crystal & symmetry & system & theory & remark & result & observed \\
\hline
Sc3Ni2Zn3 intermetallic & P-62m & - & r2SCAN & - & ρ(300 K) for 8 nm × 8 nm wire (r2SCAN, SOC-corrected where applicable) 36.5 μΩ-cm; r2SCAN Drude scattering time τ of electrons at room temperature, including any SOC correction 7.2 fs; phonon-limited resistivity at 77 K from the Ziman formula (r2SCAN, including any spin-orbit correction) 8.03 μΩ-cm; r²SCAN intraband plasma frequency with spin-orbit coupling correction, if any 3.76 eV; d ln ρ_e-ph/dT at room temperature (r2SCAN, SOC-corrected where applicable) 0.359 % per K; ρ_max/ρ_min over directions (r2SCAN, SOC-corrected where applicable) 2.09 & - \\
InB3O6 & Pca21 & - & r2SCAN & - & bulk modulus K 146 GPa & - \\
LiMn16O32 & Pm & - & r²SCAN+U & - & G 50 GPa; E-modulus 134 GPa & - \\
SrAlSiN3 & Cc & temperature: 600, bands: hse06, carriers: holes, doping: 19 & strained cells' stresses (r²SCAN) & - & AMSET input longitudinal modulus 307 GPa & - \\
FeCo5Ga4 intermetallic & R-3m & double counting: fixed, bands: r2scan, kelvin: 600 & r²SCAN+DMFT at 600 K with a fixed double counting & - & relative change in resistivity for a tenfold reduction in the assumed scattering rate 27 %; electronic thermal conductivity κ_e in the paramagnetic state at 600 K from DMFT 9.5 W/(m·K) & - \\
calcium manganese sulfide (Ca4MnS5) & I-4 & - & HSE06 & - & calculated bandgap 3.81 eV & - \\
iron rhodium silicide (Fe6RhSi) & P4/mmm & - & r2SCAN & - & width of the hyperbolic energy window 0.00 eV; chroma C* 5; CIE 1976 lightness (L*) 81; a* (+ red, − green) 1; CIELAB b* 5; lowest plasma energy ħω_p over all polarisations 4.93 eV & - \\
Cu2TeSe2 & C2/m & - & PBEsol & - & heat of formation 0.03 eV per atom & - \\
hexagonal close-packed Os(10-10) & - & - & r2SCAN & - & WF 5.08 eV & work function 5.34 eV (single crystal, (10-10) face) \\
CdInSbTe(11-20) & R3m & - & r2SCAN & - & surface energy per unit area 0.35 J/m^2 & - \\
sodium gadolinium selenide (NaGd2Se3) & C2/m & - & r2SCAN & - & mass density 6.31 g/cc; energy relative to competing phases 7 meV/atom; E_coh 4.76 eV per atom; density of states at the Fermi energy 0.32 per eV per atom & - \\
strontium samarium oxide (SrSm2O4) & Fd-3m & temperature: 600, mass of: Sr, mass: 300.0 & Boltzmann equation in r²SCAN, with Sr's mass set to 300 & - & share of κ_lat due to interband phonon tunnelling at 600 K (r2SCAN, Boltzmann equation, mass substitution on one element) 10.71 %; Γ_4ph/Γ_total of heat-carrying phonons at 600 K (r2SCAN, BTE, mass of one element changed) 6.7 %; phonon MFP at 50% κ_L accumulation at 600 K from the r2SCAN BTE with the atomic mass of one element modified 48.3 nm; a-axis lattice thermal conductivity κ_lat at 600 K with mass substitution on one element (r2SCAN, phonon BTE) 4.78 W/(m·K); κ_L along b at 600 K (r2SCAN, phonon BTE, modified mass for one element) 4.78 W/(m·K); c-axis lattice thermal conductivity at 600 K from the Boltzmann transport equation in r2SCAN with the atomic mass of one element altered 4.78 W/(m·K) & - \\
barium tin sulfide (BaSn2S5) & Pccn & - & HSE06 & - & calculated minimum direct band gap 2.58 eV & - \\
Ba2AuIn5 intermetallic & Amm2 & - & r2SCAN & - & bulk modulus K 37 GPa & - \\
FeTi2O2(PO4)2 & P21/c & - & r²SCAN+U & without scattering by spins & κ_L along a at room temperature (BTE, r2SCAN+U) 3.71 W/(m·K); r2SCAN+U phonon thermal conductivity in the b direction at room temperature from the Boltzmann transport equation 3.82 W/(m·K); κ_ph ∥ c (300 K, BTE, r2SCAN with Hubbard U) 2.96 W/(m·K); r2SCAN+U Boltzmann-transport lattice thermal conductivity κ_l along the highest-κ direction at room temperature 4.39 W/(m·K); directionally averaged isotopically pure lattice thermal conductivity κ_lat at room temperature from the Boltzmann transport equation with r²SCAN+U 3.70 W/(m·K) & - \\
CaIn10O16 & R3m & - & r2SCAN & - & κ_ph,a (300 K, r2SCAN BTE) 5.89 W/(m·K); κ_lat,b (300 K, BTE, r2SCAN) 5.89 W/(m·K); lattice contribution to the c-axis thermal conductivity at room temperature from Boltzmann transport theory at the r2SCAN level 5.34 W/(m·K); thermal-conductivity-weighted median phonon mean free path at room temperature from r2SCAN BTE calculations 55.5 nm; isotopically pure average lattice thermal conductivity at room temperature (r2SCAN, BTE) 5.71 W/(m·K); four-phonon scattering rate of heat-carrying phonons normalized to their total rate at room temperature (Boltzmann equation, r2SCAN functional) 4.4 % & - \\
MgPd2Sn2 & Pmmn & - & r2SCAN & - & width of the hyperbolic energy window 0.00 eV; chroma C* 11; CIE 1976 lightness (L*) 83; a* (+ red, − green) -2; CIELAB b* 11; lowest plasma energy ħω_p over all polarisations 3.95 eV & - \\
Gd5C2Cl9 & P21/c & - & r²SCAN, with HSE06's ε∞ & - & ε(0) 7.1 & - \\
zinc aluminum sulfide (Zn3Al2S6) & R3 & - & HSE06 & - & heat of formation -1.07 eV per atom & - \\
Sr3SiO & Pnma & temperature: 300, mass of: Si, mass: 72.6 & Boltzmann equation in r²SCAN, with Si's mass set to 72.6 & - & orientation-averaged phonon thermal conductivity at room temperature from the Boltzmann transport equation using r²SCAN and a modified mass for one element 1.98 W/(m·K); largest eigenvalue of κ_lat (r2SCAN, phonon BTE, T = 300 K, one element's mass altered) 2.06 W/(m·K); lattice thermal conductivity along the least conductive direction at room temperature (BTE, r2SCAN, one element's atomic mass modified) 1.86 W/(m·K); lattice thermal conductivity anisotropy κ_max/κ_min at room temperature with one element's mass changed (BTE, r2SCAN) 1.11; κ_lat (avg., isotopically pure, 300 K, r2SCAN-BTE, mass of one element modified) 1.99 W/(m·K); mean fractional linewidth ⟨Γ/ω⟩ at room temperature from the phonon BTE (r2SCAN, one element assigned a different mass) 2.83 % & - \\
B4 MgSe & - & - & r²SCAN+rVV10 with the gap of HSE06, with independent particles & - & extinction coefficient k of the film at 365 nm 0.00; 365 nm refractive index (RI) of the film 2.36 & - \\
calcium iron nitride (Ca9Fe2N8) & C2/m & - & r2SCAN & - & bulk modulus K 57 GPa & - \\
magnesium vanadium oxide (Mg3V2O8) & Cmce & - & r2SCAN & - & ε_inf 3.56; frequency of the softest optical mode at the Brillouin-zone center 144 1/cm; highest zone-centre vibrational frequency including the LO shift 959 1/cm & - \\
magnesium manganese telluride (MgMnTe2) & I-42d & temperature: 300 & HSE06 & without scattering by spins & κ_L along the highest-κ_L direction (BTE, HSE06, 300 K) 12.18 W/(m·K); isotopically pure mean κ_L at room temperature (HSE06, BTE) 12.41 W/(m·K); a-axis lattice thermal conductivity at room temperature (BTE, HSE06) 12.18 W/(m·K); lattice thermal conductivity κ_b at room temperature from HSE06 BTE calculations 12.18 W/(m·K); component of the lattice thermal conductivity tensor along c at room temperature (DFT-HSE06, BTE) 11.81 W/(m·K) & - \\